Computed values

rev-vdW-DF2//r²SCAN+rVV10 run on (111) surface of silicon with one H atop every top-layer Si atom, etch step (*Si)3SiH + HF(g) + H2O(g) → (*Si)2SiHF + *SiH + H2O(g) (HF breaking the Si-Si back bond, with H2O as the proton's relay), in-plane supercell area: 1.15 nm2 (remark: not checked against measurements) finished: co-adsorption energy of both molecules before reaction (negative if bound) = -0.62 eV, reaction energy at infinite separation of both reactants and products = -0.24 eV, energy of the adsorbed product state with respect to the separated reactants = -0.43 eV, reaction energy of the product desorption step = 0.19 eV
rev-vdW-DF2//r²SCAN+rVV10 run on hydroxylated α-cristobalite SiO2(101) with 4.9 single silanols per nm², reaction O-Hf(MeCp)2(OMe)* + H2O + H2O → O-Hf(MeCp)2(OH)* + MeOH + H2O (co-reactant's ligand exchange; following O-H* + Hf(MeCp)2Me(OMe) → O-Hf(MeCp)2(OMe)* + CH4; the grafted Hf is bonded to one O of the surface), 1.63 nm² simulation cell (remark: not checked against measurements) finished: co-adsorption energy of both molecules before reaction, negative if bound = -1.15 eV, E_rxn (separated products vs. separated reactants) = 0.32 eV, overall reaction energy at the best site found, separated reactants to separated products = -0.07 eV, pre-desorption reaction energy, from separated reactants to adsorbed products = -0.40 eV, energy cost of releasing both volatile products from the surface into the gas phase = 0.72 eV
ωB97M-V//r²SCAN+rVV10 run on (0001) surface of β-Si3N4 with 6.0 NH2 nm⁻² and 6.0 NH nm⁻², etch step (*N)2(*NH)Si(NH2) + HF(g) + NH3(g) → (*N)(*NH)SiF(NH2) + *NH + NH3(g) (HF breaking the Si-N back bond (to *N), with NH3 as the proton's relay), in-plane supercell area: 1.50 nm2 (remark: not checked against measurements) finished: co-adsorption energy of both molecules before reaction (negative if bound) = -1.07 eV
rev-vdW-DF2//r²SCAN+rVV10 run on aminated monoclinic HfO2(001), with 3.8 bridging NH2 and 3.8 bridging OH per nm², etch step *Hf + *NH2 + HF(g) + NH3(g) → *Hf-F + NH3(g) + NH3(g) (HF turning NH2 into NH3, with NH3 as the proton's relay), 1.06 nm² cell (remark: not checked against measurements; the surface is metastable, as it has a lower form) finished: co-adsorption energy of both molecules before reaction (negative if bound) = -1.25 eV, reaction energy at infinite separation of both reactants and products = -0.33 eV, lowest reaction energy found among the sites, separated reactants to separated products = -1.03 eV, energy of the adsorbed product state with respect to the separated reactants = -1.80 eV